1. orthorhombic GePt$_{2}$Si in Pmn2$_{1}$: RPBE calculated band gap 0.00 eV
2. β1-NiZn, (110) slab, 9.4 Å thick film: WC (remark: doubtful) vacuum work function 4.61 eV